Calculated properties

When CaNd₃Te₄ [No. 166] is calculated with r²SCAN, the ωp,mid/ωp,max (principal values) is 1, the α_sol (flat surface) is 62 %, the luminous transmittance in daylight (200 nm film) is 3 %, the LSPR quality factor −ε′/ε″ (λ = 555 nm) is 0.00, the reflectance at 555 nm is 15 % and the polarization-dependent reflectance difference (555 nm) is 6 points. We ran r²SCAN on TiW₃ [No. 225] and found that its ωp,mid/ωp,max (principal values) is 1, its α_sol (flat surface) is 36 %, its luminous transmittance in daylight (10 nm film) is 20 %, its LSPR quality factor −ε′/ε″ (λ = 633 nm) is 0.00, its reflectance at 633 nm is 53 % and its polarization-dependent reflectance difference (633 nm) is 0 points. We ran r²SCAN on rhombohedral LaCuO₃ and found that its ωp,mid/ωp,max (principal values) is 0.98, its α_sol (flat surface) is 49 %, its luminous transmittance in daylight (10 nm film) is 65 %, its LSPR quality factor −ε′/ε″ (λ = 633 nm) is 0.59, its reflectance at 633 nm is 48 % and its polarization-dependent reflectance difference (633 nm) is 3 points. When Ca4Pd [I4/mmm] is calculated with r²SCAN, the ωp,mid/ωp,max (principal values) is 1, the α_sol (flat surface) is 31 %, the luminous transmittance in daylight (10 nm film) is 59 %, the LSPR quality factor −ε′/ε″ (λ = 633 nm) is 1.61, the reflectance at 633 nm is 74 % and the polarization-dependent reflectance difference (633 nm) is 2 points. When ZnAl₂ [No. 129] is calculated with r²SCAN+rVV10, the ωp,mid/ωp,max (principal values) is 1, the α_sol (flat surface) is 12 %, the luminous transmittance in daylight (10 nm film) is 7 %, the LSPR quality factor −ε′/ε″ (λ = 633 nm) is 0.80, the reflectance at 633 nm is 79 % and the polarization-dependent reflectance difference (633 nm) is 4 points. When CuAl₅ [No. 63] is calculated with r²SCAN, the ωp,mid/ωp,max (principal values) is 0.84, the α_sol (flat surface) is 13 %, the luminous transmittance in daylight (10 nm film) is 9 %, the LSPR quality factor −ε′/ε″ (λ = 633 nm) is 1.75, the reflectance at 633 nm is 88 % and the polarization-dependent reflectance difference (633 nm) is 2 points. We ran r²SCAN on Mg₃GaN [No. 221] and found that its ωp,mid/ωp,max (principal values) is 1, its α_sol (flat surface) is 36 %, its luminous transmittance in daylight (10 nm film) is 57 %, its LSPR quality factor −ε′/ε″ (λ = 633 nm) is 1.97, its reflectance at 633 nm is 79 % and its polarization-dependent reflectance difference (633 nm) is 0 points. When Tl₃TaS₂ [No. 187] is calculated with r²SCAN+rVV10, the ωp,mid/ωp,max (principal values) is 1, the α_sol (flat surface) is 34 %, the luminous transmittance in daylight (10 nm film) is 39 %, the LSPR quality factor −ε′/ε″ (λ = 633 nm) is 0.67, the reflectance at 633 nm is 65 % and the polarization-dependent reflectance difference (633 nm) is 14 points. When K2HfTe2Cl [P63/mmc] is calculated with r²SCAN+rVV10 (remark: only rough, in a semimetal), the ωp,mid/ωp,max (principal values) is 1. We ran r²SCAN on Sc₂Zr₃N₄ [No. 164] and found that its ωp,mid/ωp,max (principal values) is 1, its α_sol (flat surface) is 49 %, its luminous transmittance in daylight (10 nm film) is 57 %, its LSPR quality factor −ε′/ε″ (λ = 633 nm) is 0.31, its reflectance at 633 nm is 45 % and its polarization-dependent reflectance difference (633 nm) is 21 points. When Tl₆Se₃I [No. 11] is calculated with r²SCAN+rVV10, the ωp,mid/ωp,max (principal values) is 0.45, the α_sol (flat surface) is 67 %, the luminous transmittance in daylight (200 nm film) is 1 %, the LSPR quality factor −ε′/ε″ (λ = 555 nm) is 0.00, the reflectance at 555 nm is 34 % and the polarization-dependent reflectance difference (555 nm) is 7 points. When Ca₄Sn₃S₅ [No. 139] is calculated with r²SCAN+rVV10, the ωp,mid/ωp,max (principal values) is 1, the α_sol (flat surface) is 58 %, the luminous transmittance in daylight (200 nm film) is 0.00 %, the LSPR quality factor −ε′/ε″ (λ = 555 nm) is 0.00, the reflectance at 555 nm is 36 % and the polarization-dependent reflectance difference (555 nm) is 12 points. When PtTe₄ [No. 12] is calculated with r²SCAN+rVV10, the ωp,mid/ωp,max (principal values) is 0.89, the α_sol (flat surface) is 18 %, the luminous transmittance in daylight (10 nm film) is 20 %, the LSPR quality factor −ε′/ε″ (λ = 532 nm) is 1.63, the reflectance at 532 nm is 81 % and the polarization-dependent reflectance difference (532 nm) is 9 points. We ran r²SCAN on L12 ZrIr₃ and found that its ωp,mid/ωp,max (principal values) is 1, its α_sol (flat surface) is 39 %, its luminous transmittance in daylight (10 nm film) is 23 %, its LSPR quality factor −ε′/ε″ (λ = 633 nm) is 0.00, its reflectance at 633 nm is 53 % and its polarization-dependent reflectance difference (633 nm) is 0 points. When K₂MgSb [No. 63] is calculated with r²SCAN, the ωp,mid/ωp,max (principal values) is 0.88, the α_sol (flat surface) is 72 %, the luminous transmittance in daylight (200 nm film) is 0.00 %, the LSPR quality factor −ε′/ε″ (λ = 555 nm) is 0.00, the reflectance at 555 nm is 33 % and the polarization-dependent reflectance difference (555 nm) is 9 points. We ran r²SCAN+rVV10 on MgAgAu₁₄ [No. 123] and found that its ωp,mid/ωp,max (principal values) is 1, its α_sol (flat surface) is 20 %, its luminous transmittance in daylight (10 nm film) is 60 %, its LSPR quality factor −ε′/ε″ (λ = 633 nm) is 4.60, its reflectance at 633 nm is 90 % and its polarization-dependent reflectance difference (633 nm) is 1 points.